When a P substitutional on Ge (site 4 of 8) in rhombohedral ordered Sn0.1875Si0.3125Ge0.5 (No. 160) (12.5% P) is calculated with EV93, the mean density of states in a window of roughly ±0.4 eV centred on EF is 0.106 states/eV per atom.
When Te substituting for Cu in stannite Cu2CdSnS4 (I-42m) (1 in 8) is calculated with DFT-LDA (remark: doubtful: it includes the strain energy of another functional's geometry), the substitution energy E_sub is 2.5 eV.
We ran PET-OMat-S (machine-learned potential) on Ga substituting for Ta in TaTe4 (C2/c) (1 in 6) and found that its substitution energy E_sub is 1.8 eV.
When rhombohedral Ti2HfNb2C5 (No. 160) is calculated with r2SCAN meta-GGA, the mean density of states in a window of roughly ±0.4 eV centred on EF is 0.255 states/eV per atom.
We ran DFT (PBEsol) on a neutral vacant Ba site in tetragonal Ba2ZrSnO6 (No. 123) (30-atom cell) (remark: doubtful) and found that its total magnetization of the cell is 0.424 μB and its maximum local spin moment is 0.044 μB.
When monoclinic Hf3ZrNi4Ga2BiSb (No. 5) is calculated with r2SCAN meta-GGA, the atomic volume is 18 Å³/atom.
We ran r2SCAN meta-GGA on a neutral Pb vacancy in PbPo (Fm-3m) (32-atom cell, Po-rich) and found that its defect formation enthalpy ΔHf is 1.3 eV.
We ran AM05 on a neutral vacant Mg site in tetragonal ordered K0.5Na0.5MgBi (No. 99) (24-atom cell) (remark: doubtful) and found that its total magnetization of the cell is 0.229 μB and its maximum local spin moment is 0.045 μB.
We ran r2SCAN+rVV10 on a neutral Hf-on-Ti antisite in HfNbTi2O8 (Immm) (36-atom cell, from the pure elements) (remark: doubtful: it includes the strain energy of another functional's geometry) and found that its defect formation enthalpy ΔHf is -1.2 eV.
We ran HSE06 hybrid DFT on Ni3PtO8 (P-3m1) (remark: doubtful) and found that its hole effective mass mh* harmonically averaged over directions is 1.816 m_e.
When the (001) surface of Pt6Cu5As (Immm) (17.6 Å film) is calculated with r2SCAN meta-GGA, the average distance from each atom to its closest neighbor is 2.572 Å, the film thickness t from the outermost nuclear positions is 16.26 Å and the smallest interatomic separation is 2.498 Å.
We ran rVV10 on monoclinic MgZnBi (No. 12) and found that its atomic volume is 25 Å³/atom.